First-principles data

Q: What does TPSS give for NiPtZr2Ge2 (R3m, #160)?
A: The average volume per atom is 18.2 Å³/atom.

Task: estimate the GGA-PBEsol result for Cu2SiS3 (Cmc21, #36) (-2% (001) biaxial strain) (remark: without LO-TO splitting).
Answer: ω_max(Γ) 561 cm-1